Q: What does PBEsol give for Zn₅Cd₂Te₇ (R3m, No. 160) (ε_biax = +1% in the (0001) plane)?
A: The calculated band gap E_g is 0.8 eV.

Q: What does PBEsol+D3(BJ) give for LaCuAuSn2 (I-4m2)?
A: The calculated band gap E_g is 0.0 eV.

Task: estimate the HSEsol result for BaTiO3 (I4/m).
Answer: calculated band gap E_g 3.9 eV
Experimentally, BaTiO3 (phase not stated) has a band gap of 3.41 eV (polycrystal, thermal gap extrapolated to 0 K from high-temperature redox enthalpies, high-temperature equilibrium conductivity).

Q: What does rev-vdW-DF2 give for In4S2Se3Te (Pm) (at 1.5 GPa)?
A: The calculated band gap E_g is 0.0 eV.

Q: What does r²SCAN give for Fe7Ni2 (P-31m)?
A: The calculated band gap E_g is 0.0 eV.

Task: estimate the PBEsol result for Cu₃PtNi₃ (R3m, No. 160).
Answer: calculated band gap E_g 0.0 eV

Q: What does r2SCAN+D3(BJ) give for LiI (P63/mmc)?
A: The calculated band gap E_g is 5.2 eV.
Measurements on LiI (Fm-3m) find a band gap of 6.0 eV.

Task: estimate the vdW-DF2 result for C₁₆H₂₂Br₆F₂P₂Sn (P1̄, No. 2).
Answer: calculated band gap E_g 1.3 eV

Q: What does HSE06 give for spinel Ga₂ZnO₄ (Fd3̄m, No. 227) (ε_biax = +0.5% in the (001) plane)?
A: The calculated band gap E_g is 4.3 eV.

Q: What does HSE06 give for ZnBa₂SeO₆ (Fm3̄m, No. 225)?
A: The calculated band gap E_g is 1.2 eV.

Task: estimate the GW (G0W0 from HSE06) result for CH₂Br₂ (C2/c, No. 15).
Answer: calculated band gap E_g 7.6 eV

Task: estimate the HSE06 result for Cu₂Pt₅Zr (I4/mmm, No. 139).
Answer: calculated band gap E_g 0.0 eV

Q: What does PBEsol give for MnLaGe (Pmmn, No. 59) (parallel magnetic moments)?
A: The calculated band gap E_g is 0.0 eV.

Q: What does r²SCAN give for Bi₂AsSe₂ (C2/m, No. 12)?
A: The calculated band gap E_g is 0.2 eV.

Task: estimate the WC result for Cu₃CaO₄ (Cmmm, No. 65).
Answer: calculated band gap E_g 0.0 eV

Task: estimate the HSE06 result for tetragonal zircon VBiO₄ (I4₁/amd, No. 141) (ε_biax = -0.8% in the (100) plane).
Answer: calculated band gap E_g 3.8 eV